| crystal | case | method | remark | result |
|---|---|---|---|---|
| (101) surface of α-cristobalite SiO2 with 4.9 Q³ silanols/nm² | band of the O-H stretch of weakly hydrogen-bonded OH bonded to Si (the higher in wavenumber of 2 such; one mode per cell) at the reacting site after the step O-Hf(C5H5)(OH)2* + H2O → O-Hf(OH)3* + CpH (earlier: HfCp(NMe2)3 binds at O-H and loses NMe2 as HNMe2, then H2O replaces the grafted group's NMe2 with OH, releasing HNMe2 (twice)), 1.6 nm² cell | r²SCAN+rVV10 | the product may have lower forms | mean length of the stretching bonds 0.965 Å; Cartesian force constant between the bond's two atoms (along the bond) 48.8 eV/Å²; hydrogen-bond length from H to O 2.44 Å |
| (110)-oriented silicon with hydrogen surface termination outside the reaction site | band of the Si-H stretch of SiH bonded to three Si (2 modes per cell) at the reacting site after the step PH3(g) → PH2* + H* (at two bonded surface atoms (bare Ge and bare Ge)), 1.3 nm² cell | DFT-PBEsol | the product may have lower forms | mean length of the stretching bonds 1.507 Å |
| β-Si3N4(0001) with 6.0 NH2/nm² and 6.0 NH/nm² | band of the Si-N stretch of NH2 bonded to Si (2 modes per cell) at the reacting site after the step N-H* + Si(nPr)(OMe)3 → N-Si(nPr)(OMe)2* + MeOH, 1.5 nm² cell | DFT-PBEsol | the product may have lower forms | mean length of the stretching bonds 1.730 Å |
| amorphous InGaZnO4 with a surface OH density of 6.9 nm⁻² | band of the symmetric N-C stretch of CH2 bonded to C and N (mixed with the N-Si stretch of SiH2 bonded to N and O; rock of CH3 bonded to C; the lower in wavenumber of 2 such; one mode per cell) at the reacting site before the step O-H* + O-SiH2(NEt2)* → (O)2SiH2* + HNEt2 (earlier: SiH2(NEt2)2 binds at O-H and loses NEt2 as HNEt2), 1.2 nm² cell | r²SCAN+rVV10 | one small patch, and a learned potential made the glass | mean length of the stretching bonds 1.472 Å; Cartesian force constant between the bond's two atoms (along the bond) 17.3 eV/Å²; share of the named motion in the band 38 % |